Calculated properties

Formula  Space group  System  Theory  Remark  Result
Cd₂SrO₃ (cadmium strontium oxide)  P-3m1  -  HSE12  -  calculated band gap E_g 2.63 eV
Ba2Sb  I4/mmm  -1% uniaxial strain along [110]  HSE03  -  calculated band gap E_g 0.00 eV
Cu₂ZnTiS₄ (copper zinc titanium sulfide)  I-42m  -  DFT (r2SCAN)  -  wavenumber of the lowest-lying optical phonon at the Brillouin zone centre (negative if imaginary) 75.39 cm-1
Au₂SnSb (gold tin antimonide)  R3m  -  DFT (PBEsol)  -  orientation-averaged ρλ product 9.741 10⁻¹⁶ Ω m²; ab-plane ρ × λ 10.57 10⁻¹⁶ Ω m²; c-axis resistivity–mean free path product 8.423 10⁻¹⁶ Ω m²; Poisson's ratio (Hill) 0.424; polycrystalline P-wave velocity 3.068 km s⁻¹; aggregate shear-wave velocity V_S 1.116 km s⁻¹
WSTe  R3m  -  rev-vdW-DF2  -  calculated band gap E_g 0.60 eV
In3GaTe2S2  Cm  -  PET-OMat-S+D3(BJ) (machine-learned potential)  -  atomic volume 30.1 Å³ per atom
Cu2Bi2O2SSe  P4mm  -  r2SCAN+rVV10  without LO-TO splitting  top zone-centre optical mode 437 cm-1
Lu₄NO₃  Pm-3m  -  hybrid DFT (HSE06)  without LO-TO splitting  top zone-centre optical mode 439 cm-1